Computed values

Crystal  Symmetry  Case  Method  μ(Co) [μ_B]
Rh  Fm-3m  solute Co on the (111) surface, unreconstructed, with the B step (close-packed, with a triangular microfacet), on the vicinal (332) surface with terraces 12.3 Å wide, one Co per 8.0 Å of step, with Co in place of a top-layer Rh atom in the terrace's middle  DFT (PBEsol)  1.7